Formula	Symmetry	Case	Theory	Result
Hf3TiN4	Pm-3m	+2% biaxial strain in the (111) plane	r2SCAN	density of states within about 0.2 eV of the Fermi level 0.371 states/eV per atom; energy relative to the unstrained cell 12.90 meV/atom; mean in-plane stress, positive in tension 9.702 GPa
cesium potassium molybdenum fluoride (CsKMoF6)	F-43m, #216	-	LDA	density of states within about 0.2 eV of the Fermi level 0.814 states/eV per atom; spin polarisation near the Fermi level 100 %; largest spin moment on one atom 1.600 μB
In2CdGeO6	P-6m2, #187	-	PBEsol	density of states within about 0.2 eV of the Fermi level 0.087 states/eV per atom
B2 RuAl	Pm-3m	-	LDA	density of states within about 0.2 eV of the Fermi level 0.808 states/eV per atom; mean Fermi velocity 5.497 10⁵ m/s